Within r2SCAN meta-GGA, Rh self-diffusion along the coincidence interface of Rh(111) with bcc Ta(110) (6:5 coincidence cell, rotation angle 19.5°, Ta strained by -0.4% and -2.4%) (remark: this method missed its lab check; an idealized interface; metastable, as the host can rebuild around the defect) is found to have a Rh vacancy migration energy along [-101] of 1.54 eV and a Rh vacancy migration energy along [1-21] of 1.57 eV.
Ag_Zn in ZnO (zinc oxide) (charge +1, spin 1, about Cs symmetry, nucleus: O with 4 Zn at 1.95 to 1.98 Å, 5.1 Å from the atom with the most spin, mean of 2 alike) was studied in r2SCAN on HSE06 geometries (remark: in a test radical the isotropic part was over 25% off the all-electron value), where its isotropic ¹⁷O hyperfine constant A_iso equals -1.79 MHz and its oxygen-17 anisotropic hyperfine constant b, defined by A∥ = a + 2b equals -2.15 MHz.
the reactant complex (RC) for the ligand-exchange reaction HfCl4 + Zn(C2H5)2 → Hf(C2H5)Cl3 + Zn(C2H5)Cl in the gas phase (2S+1 = 1) was studied in PW6B95-D3(BJ)//ωB97X-D3(BJ) (remark: not checked against measurements), where its enthalpy relative to the separated reactants at 298 K equals -32.5 kJ/mol.
Within r2SCAN meta-GGA, interstitial magnesium at an a-type threading edge dislocation (TED) in GaN (gallium nitride) (P6_3mc) (Burgers vector 1/3⟨11-20⟩, line along [0001], glide plane (1-100), core structure: 8 ring, one defect per 10.4 Å of line) (remark: this method missed its lab check in Si; the clean core has a lower form, which was corrected for; the core shifts or is rebuilt, so it depends on the defects' spacing) is found to have a defect–dislocation interaction energy, attraction counted as positive, Fermi energy 0.5 eV above the valence band edge of 3.86 eV and a defect–dislocation interaction energy, attraction counted as positive, Fermi energy 2.03 eV above the valence band edge of 6.53 eV.
A surface Ru atom (bonded to 3 H and 9 Ru; level with the surface's top heavy atom; one of 16 alike) of Ru(0001) surface with a monolayer of hydrogen adsorbed at fcc hollow sites was studied in r2SCAN on r2SCAN+rVV10 geometries, where its ground-state q_Bader(Ru) equals 0.18 e and its atoms-in-molecules (AIM) charge on Ru with the core vacancy present and its charge counted equals -0.14 e.
O interstitial in amorphous In-Ga-Zn-O (In:Ga:Zn = 2:1:1) (site where the 0 charge state forms a peroxide anion, one O coordinated to three In at 2.25, 2.27 and 2.28 Å, the other to two In at 2.15 and 2.59 Å) was studied in HSE06 hybrid DFT (remark: a learned potential made the glass; not checked against measurements, and a related check on crystals missed; one site in one model), where its E(0/2-) - E_VBM equals 1.23 eV.
Within r2SCAN+rVV10, the etch step (*Si)2(*SiH)SiH + HCl(g) → (*Si)(*SiH)SiHCl + *SiH (HCl breaking the Si-Si back bond; biaxially strained by +2%) on hydrogen-passivated Si(100)-2×1 surface with one hydrogen atom on each dimer atom (computational cell spanning 1.23 nm² in the surface plane) is found to have a product Si-Cl bond length (new bond) of 2.08 Å and a product Si-H bond length (new bond) of 1.48 Å.
Within ωB97M-V with measured sublimation enthalpies and rev-vdW-DF2's formation energy of the solid, the reaction 3/2 [NiCl2]2(g) + SiCl4(g) + 5 H2(g) → Ni3Si(s) + 10 HCl(g) (remark: this method missed its lab check) is found to have an enthalpy change of the reaction at 298 K of -0.49 eV.
The vanadium interstitial in α-quartz silica (P3_221) (in the lowest-energy configuration along its migration path) was studied in HSE06 hybrid DFT (remark: the supercell may bias an open shell's anisotropy; not checked against measurements), where its minimum principal component of the elastic dipole tensor, charge state +2, Fermi level at the valence band maximum (positive for expansion) equals -2.2 eV, its intermediate principal value of the elastic dipole tensor (positive = expansive) for charge state +2, Fermi level at the VBM equals -0.2 eV and its largest principal elastic dipole component, q = +2, Fermi level referenced to and set at the VBM (positive sign for lattice dilation) equals 4.5 eV.
Within GGA-PBEsol, atomic hydrogen adsorbed on the (111) surface of Pt (platinum) (Fm-3m) (unreconstructed, with the B step (close-packed, with a triangular microfacet), on the vicinal (332) surface with terraces 12.8 Å wide, one H per 8.3 Å of step, with H at the step, in an hcp hollow, bonded to 1 Pt of the terrace and 2 Pt of the step's foot) (remark: not checked against measurements; on a coarse k-mesh; may be a saddle) is found to have a site energy referenced to the most favourable position at the step of 0.28 eV.
Within PBEsol ΔSCF on r2SCAN+rVV10 geometries, a C atom (bonded to 3 H and Si; one of 4 alike) of intact adsorbed SiMe3(NHSiMe3) on bare C54-TiSi2(001) (coverage 0.64 per nm²) (remark: not checked against measurements; the thin slab distorts; the surface is metastable, as it has a lower form; a bond of the surface opens; the hole is probably overscreened in this small cell) is found to have a core-level C 1s binding-energy shift (relative to C bonded to 3 H and Si in gaseous SiMe3(NHSiMe3), after adding the adsorbate-free surface's work function) of -0.79 eV.
Within harmonic transition-state theory on r2SCAN+rVV10//rev-vdW-DF2, the reaction H2* → 2 H* on Ir(111) precovered with 3.1 acac per nm² (1.61 nm² cell, acac: acetylacetonate) (remark: the same calculation in rev-vdW-DF2 missed its lab check on clean surfaces' barriers; an adsorbed state may be short-lived; only a state on top of the layer, and a chemisorbed one may have been missed; it may split as it lands; the layer has a lower arrangement that the search missed; the search may have missed a lower arrangement of the layer; no saddle, as the path falls straight to the products) is found to have a log10(k_1/s⁻¹), forward step, T = 200 °C of 13.0, a log10(k_1/s⁻¹), forward step, T = 300 °C of 13.0 and a log10(k_1/s⁻¹), forward step, T = 400 °C of 12.5.
The reaction Ru(dmbd)(CO)3 → Ru(dmbd)(CO)2* + CO (Ru(dmbd)(CO)3 = tricarbonyl(2,3-dimethylbutadiene)ruthenium) at a full inhibitor layer of acetylacetone (enol) (bound by Hacac + NH2* → C5H7O2* + NH3; 3.4 per nm²), less one molecule per cell, on a-Si3N4 with an areal density of 4.3 per nm² for NH2 and 4.3 per nm² for NH (cell footprint 1.16 nm², gas pressure set to 10 Pa) was studied in transition-state theory on ωB97M-V//r2SCAN+rVV10 (remark: not checked against measurements; a higher saddle may lie on the way; a spectator ligand has slipped on or left its metal; from a constrained structure, not a true saddle; its edge-sharing tetrahedra may be unusually reactive; one patch of a glass that a learned potential made; the constraint may raise the top; the slab has a lower form; the true top may be higher; with estimated vibrations), where its lg(k/s⁻¹) for the reaction starting from the adsorbed state, 250 °C equals -19.7.
An O atom (bonded to 2 In and 2 Zn; 3.02 Å from the defect) at an O vacancy (charge 0; the missing O was bonded to 3 In and 1 Zn; nearest metals In at 1.5 Å, Zn at 1.8 Å, In at 2.3 Å, In at 2.9 Å and Zn at 3.3 Å) in amorphous indium gallium zinc oxide with an atomic ratio of In:Ga:Zn = 5:1:6 was studied in HSE06 on r2SCAN geometries (remark: such values missed their lab check; a learned potential made the glass), where its ¹⁷O C_Q equals 3.99 MHz.
Within r2SCAN meta-GGA, AgCd (Pm-3m) (remark: not checked against measurements; the lattice has imaginary phonons at 295 K in one or more functionals) is found to have a ρ₀λ product (constant mean free path approximation) of 9.09 ×10⁻¹⁶ Ω m².
Within rev-vdW-DF2, the reaction Ni(acac)* + O* → Ni(CH3C(O)CHC(CH2)O)* + OH* on Ni(111) (acac: acetylacetonate) (remark: this method puts whole depositions too far uphill) is found to have a ΔE of reaction with adsorbates at infinite separation of -0.04 eV.
Within GGA-PBEsol, Al replacing Ti in the TiN(001)/m-ZrO2(010)/TiN(001) stack with 5.5 additional O per square nanometre (interface #1, 1.0 Å from the electrode's outermost atomic layer, first shell of 5 N and 1 O, 9.2×10¹³/cm²) (remark: one site in one model; the defect moves or rebonds away from this site) is found to have a Bader effective charge of the Al atom (negative = electrons gained) of 2.47 e.
An O atom (neighbours Ga at 1.82 Å (which has 4 O), Ga at 1.84 Å (3 O), Zn at 2.03 Å (4 O); 3.14 Å from the defect) at an O vacancy holding one H (charge 0; as H on metal; the missing O was bonded to 3 Ga; nearest metals Ga at 1.6 Å, Ga at 1.9 Å, Ga at 2.1 Å, Ga at 3.6 Å and Ga at 3.6 Å) in a-Ga-Zn-O (cation ratio Ga:Zn = 2:1) was studied in HSE06 on r2SCAN geometries (remark: a learned potential made the glass; this form is never the stable one in HSE06), where its s-like net spin within the atom's PAW radius equals 0.003 electrons and its spin-up minus spin-down p occupancy of the atom's PAW sphere equals 0.044 electrons.
Within ωB97M-V/C-PCM//B3LYP-D4, the wet-etch step in which OH⁻(aq) cleaves the Zn-O bond of Zn(OH)(H2O)2-OGa(OH)2(H2O) (a cluster standing in for IGZO, ITO or another oxide of In, Ga, Zn or Sn) (with 3 extra water molecules treated explicitly, 1 mol L⁻¹ etchant, via hydrolysis) (remark: this method missed its lab check; the change with temperature is unreliable; the metal has fewer neighbors than in many solids, so may react far more easily than its film; the metal may hold too few waters; ωB97M-V's barriers on metals are below measured ones; forms with a further bridge, which can be much lower, were left out) is found to have a log10 of the reaction rate per bond in 1/s from the Eyring equation at 80 °C with 1 M etchant of 9.2.
Within r2SCAN ΔSCF, an O atom (neighbours Ga at 1.87 Å (which has 4 O), Zn at 2.07 Å (5 O), Zn at 2.10 Å (4 O), In at 2.36 Å (5 O); 3.22 Å from the defect) at an O vacancy holding two H (charge 0; as two H on metals; the missing O was bonded to 3 In and 1 Ga; nearest metals Ga at 1.9 Å, In at 2.3 Å, In at 2.6 Å, In at 2.6 Å and Ga at 3.3 Å) in amorphous indium gallium zinc oxide with an atomic ratio of In:Ga:Zn = 2:1:2 (remark: not checked against measurements; a learned potential made the glass) is found to have an O 1s BE shift vs. mean O BE of the defect-free film of -0.12 eV.
Cl bound to the Co vacancy in CoAl (cobalt aluminide) (Pm-3m) (chlorine with 8 Al and 5 Co in its coordination shell) was studied in r2SCAN meta-GGA (remark: run without spin, though r2SCAN would give the crystal moments), where its shortest chlorine-aluminum distance equals 2.38 Å, its shortest chlorine-cobalt distance equals 2.41 Å and its distance from Cl to the nearest ideal Co lattice site (vacant) equals 0.42 Å.
Within r2SCAN-D4//PBE0-D3(BJ), the gas-phase reaction Zr(NEt2)(OMe)3 → Zr(OMe)3 + NEt2 (remark: not checked against measurements) is found to have a bond dissociation enthalpy at 298 K of 327.9 kJ/mol.
Within r2SCAN ΔSCF, Ga on As's site in zinc-blende GaAs (F-43m) (charge -2, atom: Ga with 4 Ga at 2.36 Å, part of the defect) (remark: such values missed their lab check, which had only other elements; one k-point can split like atoms by about 0.3 eV) is found to have a Ga 2p BE shift vs. pristine crystal of -2.28 eV, a Ga 2p initial-state CLS vs. defect-free bulk of -1.88 eV and a screening contribution to the Ga 2p binding-energy shift with respect to the pristine crystal of -0.40 eV.
Within r2SCAN meta-GGA, Lu4B3C4 (P-1) (structure optimized with r2SCAN, axes chosen so that c > b > a) is found to have a ρ_0λ from the directionally averaged conductivity in the constant-mean-free-path approximation of 24.9 ×10⁻¹⁶ Ω m².